First-principles data

[DFT (PBEsol)] paraelectric CDP, +1.12% shear strain between [001] and [010]: mean electron mass = 0.47 electron masses
[DFT (PBEsol)] matlockite (PbFCl) (space group P4/nmm, no. 129): mean electron mass = 0.42 electron masses
[DFT (PBEsol)] LuBiAl2O6 (space group P4/mmm): mean electron mass = 0.32 electron masses
[DFT (PBEsol)] Al₂BiLaO₆ (space group P4₂/mcm, no. 132), -3% biaxial strain in the (001) plane, other dimensions held: mean electron mass = 0.41 electron masses
[rSCAN] MgCd₅S₅Se (space group P31m, no. 157): mean electron mass = 0.17 electron masses
[DFT (PBEsol)] CaTiO₃ (calcium titanium oxide) (space group R3̄, no. 148) (remark: doubtful): mean electron mass = 2.66 electron masses
[PBE+D3(BJ)] SiPCl (space group Ima2, no. 46), at 1 GPa: mean electron mass = 0.63 electron masses
[DFT (PBE)] SnSiCO₆ (space group P2, no. 3): mean electron mass = 0.71 electron masses
[r2SCAN meta-GGA] In₃BP₄ (space group P4̄3m, no. 215): mean electron mass = 0.26 electron masses
[vdW-DF-cx] GeZrO₄ (space group P4̄m2, no. 115): mean electron mass = 0.24 electron masses
[DFT-LDA] K2NiF4-type ZrSr₂O₄, -2.4% uniaxial strain along [001], other dimensions held (remark: doubtful): mean electron mass = 0.49 electron masses
[DFT (PBE)] MgBa₂Cl₆ (space group P3̄m1, no. 164): mean electron mass = 0.51 electron masses
[DFT-LDA] Al₃PAs₂ (space group C222₁, no. 20) (remark: doubtful): mean electron mass = 0.32 electron masses
[DFT (PBE)] In₂HgAs₂Br₂ (space group C2, no. 5), +3.38% shear strain between [001] and [010]: mean electron mass = 0.29 electron masses
[PBE+D3(BJ)] GaIn₃P₄ (space group Pmm2, no. 25), +3% biaxial strain in the (001) plane: mean electron mass = 0.06 electron masses
[DFT (PBEsol)] ScAl3N4 (space group Pm): mean electron mass = 0.33 electron masses